Computed values

| crystal | symmetry | system | method | remark | result |
|---|---|---|---|---|---|
| GeC (germanium carbide) | #5 | - | GFN1-xTB (tight binding) | - | electronic DOS in a window of about ±0.4 eV centered on the Fermi energy 0.300 states/eV per atom |
| YInN2 | #166 | neutral missing Y atom, 28-atom host supercell, chemical potentials taken from the elemental phases | PBE | doubtful: it includes the strain energy of another functional's geometry | formation energy E_f 8.23 eV |